DFT results

## CdIrLu$_{4}$ in No. 216
r²SCAN results
rigidity modulus: 27 GPa
Young modulus: 72 GPa

## Ba4Cu2Sc2O9 in Fmmm
r²SCAN+U results
rigidity modulus: 47 GPa
Young modulus: 122 GPa

## GaZnAgTe$_{3}$ in No. 8
r²SCAN+rVV10 results
rigidity modulus: 19 GPa
Young modulus: 52 GPa

## CrAl$_{3}$Zn$_{2}$O$_{8}$ in No. 166
r²SCAN+U results
rigidity modulus: 104 GPa
Young modulus: 268 GPa

## Zn$_{2}$CdCaSe$_{4}$ in No. 121
r²SCAN+rVV10 results
rigidity modulus: 12 GPa
Young modulus: 33 GPa

## strontium hydroxide iodide (Sr(OH)I) in No. 62
r²SCAN results
rigidity modulus: 13 GPa
Young modulus: 33 GPa

## Sc4GeTe3 in Cmmm
PBEsol results
rigidity modulus: 42 GPa
Young modulus: 105 GPa

## In$_{3}$Th in No. 221
r²SCAN results
rigidity modulus: 36 GPa
Young modulus: 92 GPa

## Hf$_{5}$BN$_{4}$ in No. 166
r²SCAN results
rigidity modulus: 162 GPa
Young modulus: 400 GPa

## TiTaSi in Fddd
r²SCAN results
rigidity modulus: 127 GPa
Young modulus: 311 GPa

## Ni$_{2}$Se in No. 63
r²SCAN results
rigidity modulus: 25 GPa
Young modulus: 60 GPa

## Na13Cd2 in P-1
r²SCAN+rVV10 results
rigidity modulus: 4 GPa
Young modulus: 9 GPa

## In$_{3}$CuP$_{2}$Te$_{2}$ in No. 115
r²SCAN results
rigidity modulus: 27 GPa
Young modulus: 70 GPa

## ordered InSb$_{0.25}$As$_{0.75}$ in No. 215
r²SCAN+rVV10 results
rigidity modulus: 26 GPa
Young modulus: 68 GPa

## Ti$_{11}$O$_{18}$ in No. 1
r²SCAN results
rigidity modulus: 85 GPa
Young modulus: 223 GPa

## Fe$_{5}$Ti$_{3}$P$_{4}$ in No. 6
r²SCAN results
rigidity modulus: 108 GPa
Young modulus: 267 GPa

## monoclinic MoGd$_{2}$O$_{6}$
r²SCAN results
rigidity modulus: 55 GPa
Young modulus: 142 GPa

## ZrAg$_{2}$Te$_{3}$ in No. 12
r²SCAN+rVV10 results
rigidity modulus: 18 GPa
Young modulus: 47 GPa

## monoclinic MoY$_{2}$O$_{6}$
r²SCAN+U+rVV10 results
rigidity modulus: 59 GPa
Young modulus: 155 GPa

## K3Ta3O6(BO3)2 in P-62m
r²SCAN results
rigidity modulus: 65 GPa
Young modulus: 172 GPa

## Nb2Co3Si in P63/mmc
r²SCAN results
rigidity modulus: 121 GPa
Young modulus: 305 GPa

## ordered Sc$_{2}$Te$_{0.5}$S$_{2.5}$ in No. 12
r²SCAN results
rigidity modulus: 32 GPa
Young modulus: 79 GPa

## CaCrF6 in R-3
r²SCAN+U results
rigidity modulus: 16 GPa
Young modulus: 33 GPa

## ScNb3C4 in Cmmm
r²SCAN results
rigidity modulus: 205 GPa
Young modulus: 492 GPa

## Nb$_{3}$Sr$_{4}$O$_{10}$ in No. 139
r²SCAN+rVV10 results
rigidity modulus: 79 GPa
Young modulus: 206 GPa

## Mg2ZrSn in P4/nmm
r²SCAN results
rigidity modulus: 18 GPa
Young modulus: 49 GPa

## Ti$_{2}$NdLiO$_{6}$ in No. 26
r²SCAN+rVV10 results
rigidity modulus: 76 GPa
Young modulus: 195 GPa

## TiNb4Se2S2 in C2/m
r²SCAN results
rigidity modulus: 60 GPa
Young modulus: 156 GPa

## Nb$_{2}$AuSe$_{6}$ in No. 12
r²SCAN+rVV10 results
rigidity modulus: 20 GPa
Young modulus: 51 GPa

## rubidium calcium carbonate fluoride (RbCa(CO$_{3}$)F) in No. 189
r²SCAN results
rigidity modulus: 26 GPa
Young modulus: 67 GPa

## IrErGe$_{2}$ in No. 71
r²SCAN results
rigidity modulus: 58 GPa
Young modulus: 153 GPa

## GaIn$_{2}$Ba$_{8}$ in No. 2
r²SCAN results
rigidity modulus: 7 GPa
Young modulus: 19 GPa